First-principles data

Task: estimate the r²SCAN-D4//ωB97X-D3(BJ) result for the reactant-side complex in the gas-phase protolytic ligand exchange MoCl5 + (CH3)3CNH2 → Mo((CH3)3CNH)Cl4 + HCl (doublet) (remark: not checked against measurements).
Answer: relative enthalpy ΔH at 298 K (isolated reactants taken as zero) -110.4 kJ mol⁻¹

Task: estimate the transition-state theory on optB88-vdW//r²SCAN+rVV10 result for the reaction RuO4 → RuO4* (in which the surface's Si-N bond parts) on amorphous Si3N4 surface with 4.3 NH2 nm⁻² and 4.3 NH nm⁻² (1.16 nm² cell, gas at 10 Pa) (remark: r2SCAN+rVV10 missed its lab check on sticking probabilities; an unconfirmed saddle; its edge-sharing tetrahedra may be unusually reactive; its electronic state is in doubt; one patch of a glass that a learned potential made; the slab has a lower form; with estimated vibrations).
Answer: lg(k_rev/s⁻¹), T = 250 °C -0.3

Task: estimate the RPBE result for cubic Rh in Fm-3m (under a constant hydrostatic tension of 2 GPa, in tension along [111], other stresses relaxed, stress and strain counted from the hydrostatic state).
Answer: tensile stress (true) at 1% extension 3.92 GPa, tensile stress (true) at 2.5% extension 9.30 GPa, tensile stress (true) at 5% extension 16.8 GPa and tensile stress (true) at 7.5% extension 22.6 GPa

Task: estimate the rev-vdW-DF2 result for 5L-MoS2 in the AbA/BcB/AbA/CaC/AbA stacking configuration (sites lettered from the bottom, anions in capitals) (remark: not checked against measurements).
Answer: theoretical band-gap energy 0.93 eV

Q: What does RPBE//rev-vdW-DF2 give for CHOH/RhAl(110) with mixed Al/Rh termination (remark: the same calculation in rev-vdW-DF2 missed its lab check)?
A: The energy of formation from CH4(g), H2O(g) and H2(g) is 2.19 eV.

Q: What does ωB97M-V//ωB97X-D3(BJ) give for the gas-phase dissociative ionization e⁻ + InH(NMe2) → In(NMe2) + H⁺ + 2 e⁻ (remark: not checked against measurements)?
A: The thermodynamic energy threshold E_thr at 0 K is 14.56 eV.

Q: What does r²SCAN-D4//ωB97X-D3(BJ) give for the gas-phase dissociative electron attachment e⁻ + InCl2(Me-amd) → InCl2 + Me-amd⁻ (Me-amd: N,N'-dimethylacetamidinato) (remark: not checked against measurements)?
A: The thermodynamic energy threshold E_thr at 0 K is 1.69 eV.

Q: What does RPBE//r²SCAN+rVV10 give for the reaction HBr(g) → HBr(surface, split or whole) on initially bare amorphous InGaZnO4, after adsorbing 7.7 HBr per nm² (1.16 nm² cell) (remark: not checked against measurements; a rebuilt layer, which a real surface needn't reach; one patch of a glass that a learned potential made)?
A: The mean energy change of the reaction on going from zero to this coverage is -1.24 eV and the ΔEr averaged over the coverage interval starting at 6.0 nm⁻² and ending at this coverage is -0.88 eV.

Q: What does r²SCAN give for Al on the Si site at the (131) twin boundary in C54 TiSi2 (substituting on the most compressed Si site, one solute atom per 0.73 nm², with a the shortest axis and c the longest) (remark: not checked against measurements)?
A: The impurity segregation energy with respect to a substitutional lattice site in bulk TiSi2 (negative if bound) is -0.04 eV.

Q: What does transition-state theory on HSE06-D3(BJ)//r²SCAN+rVV10 give for the reaction O-H* + HfCp(OMe)3 → O-Hf(C5H5)(OMe)2* + MeOH (HfCp(OMe)3 = (cyclopentadienyl)trimethoxohafnium) on w-CoO(0001) with a bridging OH density of 5.7 × 10¹⁴ cm⁻² (Co native oxide model) (1.40 nm² cell, gas at 10 Pa) (remark: r2SCAN+rVV10 missed its lab check on sticking probabilities; includes a rearrangement of the surface)?
A: The kB T² d ln k/dT for the reaction from the adsorbed state at 250 °C is 0.23 eV and the common logarithm of the forward reaction rate coefficient (per second, from the adsorbed state) at 250 °C is 12.2.

Task: estimate the ωB97M-V//ωB97X-D3(BJ) result for gaseous Br (name: bromine atom) (remark: not checked against measurements).
Answer: adiabatic electron affinity 3.23 eV

Q: What does B3LYP-D4/C-PCM with no outer waters give for the monoanion [CrO3(OH)]⁻ in water solution (tetrahedral, singlet)?
A: The O-H bond distance (most positive H) is 0.973 Å, the ZPE correction is 59.5 kJ mol⁻¹ and the CN(Cr) is 4.